tetragonal MnRh<sub>6</sub>Ga (space group P4/mmm) / r²SCAN / largest on-site spin moment (sphere-integrated) 3.61 μ_B
monoclinic MnPd<sub>8</sub>Te<sub>2</sub> (space group C2/m) / r²SCAN / largest on-site spin moment (sphere-integrated) 4.26 μ_B
monoclinic Ba<sub>2</sub>RhIrO<sub>6</sub> (space group C2/m) / r²SCAN / largest on-site spin moment (sphere-integrated) 0.74 μ_B
Ag4MnTe4 (space group I-42m) / r²SCAN+rVV10 / largest on-site spin moment (sphere-integrated) 4.19 μ_B
monoclinic MgCrO(PO<sub>4</sub>) (space group C2/c) / r²SCAN+U / largest on-site spin moment (sphere-integrated) 2.29 μ_B / total energy of the lowest non-AM ordering minus that of the lowest AM ordering -1.3 meV per magnetic atom
tetragonal ordered YTiGe<sub>0.5</sub>Si<sub>0.5</sub> (space group P4mm) / r²SCAN / largest on-site spin moment (sphere-integrated) 0.71 μ_B
Pt2FeGa (space group P4/mmm) / r²SCAN / largest on-site spin moment (sphere-integrated) 3.18 μ_B
Bi2NiZrO6 (space group P21/c) / r²SCAN+U / largest on-site spin moment (sphere-integrated) 1.72 μ_B / total energy of the lowest non-AM ordering minus that of the lowest AM ordering -2.6 meV per magnetic atom